Simulation summary

optB88-vdW//rev-vdW-DF2 gives the reaction chain-C6* → CCCC* + C2* on Ru/Si-terminated CsCl-type RuSi(110) (chain-C6: a chain of bare carbon atoms) (remark: not checked against measurements; the surface itself rearranges) a ΔE_rxn (species adsorbed separately) of 0.73 eV.
HSE06 ΔSCF gives an O atom (bonded to 3 Hf at 2.06 to 2.22 Å; 1.7 Å from the defect's centre; 2.6 Å into the amorphous HfO2 from the interface) at an O vacancy (charge +2; 4.1 Å into the amorphous HfO2 from the interface) in a stack of a-HfO2 on a-Al2O3 (remark: atoms' shifts narrowly missed their lab check; one small model of the interface) an O 1s core-level shift with respect to the mean binding energy in the interior of a-HfO2 without the defect of 0.92 eV.
ωB97X-D3(BJ) gives gaseous GaEtCl2⁻ (doublet, anion of: dichloro(ethyl)gallium) a ZPVE of 1.817 eV.
DD-PBE0 on HSE06 geometries predicts that Al on Si's site next to interstitial H in α-quartz SiO2 (space group P3221) (charge -1, spin 1/2, about C1 symmetry, nucleus: Si with 4 O at 1.57 to 1.63 Å, 3.52 Å from the atom with the most spin) (remark: this charge is never the stable one; the isotropic part lacks core polarization) has an isotropic hyperfine interaction with the ²⁹Si nucleus of -5.38 MHz and an axial spin-dipolar term b of the ²⁹Si A-tensor (A∥ = a_iso + 2b) of -0.67 MHz.
ωB97M-V/SMD//B3LYP-D4 with 12 explicit outer waters plus a DLPNO-CCSD(T) correction found without them predicts that the aqueous complexation reaction Cu(H2O)4⁺ + CH3O3S⁻ = Cu(CH3O3S)(H2O)3⁰ + H2O (ligand, in any protonation state: methanesulfonate) (remark: the same calculation in ωB97M-V/SMD missed its lab check; the method's mean absolute error on like measurements is 2.3 log units) has a base-10 logarithm of the binding constant K at 25 °C of 0.2.
r2SCAN + transition-state theory with a kT/h prefactor gives non-defect Al-O bond near the interface of a-InGa3Zn2O8 covered by a-Al2O3 (0.1 Å into the amorphous InGa3Zn2O8 from interface 1, total charge 0, reaction: among the atoms of Al-O + H2, a step that breaks In-O and H-H and forms In-H, Zn-O and O-H) (remark: one path at one site in one model; a more direct path may be much lower; not checked against measurements) a common logarithm of the forward rate coefficient in s⁻¹, with zero-point correction, at 125 °C of 2.2 and a common logarithm of the forward rate coefficient in s⁻¹, with zero-point correction, at 400 °C of 6.8.
r2SCAN-D4//ωB97X-D3(BJ) predicts that the gas-phase dissociative ionization e⁻ + AlMeEt → AlMe⁺ + C2H5 + 2 e⁻ (remark: not checked against measurements) has a thermodynamic threshold (T = 0 K) of 9.28 eV.
r2SCAN+rVV10 predicts that an unsupported 8-cation-layer (110) slab cleaved from ferroelectric o-Hf0.5Zr0.5O2 (Pca21) (1 HCl adsorbed for every 37 Å² of each face, alternately stacked Hf and Zr planes, polar direction parallel to c) (remark: not checked against measurements; sensitive to the arrangement of H) has an absolute vacuum-level difference between the two surfaces of 0.00 eV and an ionization potential change ΔI compared with the bare slab (bulk valence band top to vacuum level, both faces averaged) of 1.96 eV.